Simulation summary

[r2SCAN] NiCuAl2Si2 (R3m): formation energy per atom = -0.3 eV per atom
[HSE06] BaCuSbSe3 (Cmcm): calculated minimum direct energy gap = 1.32 eV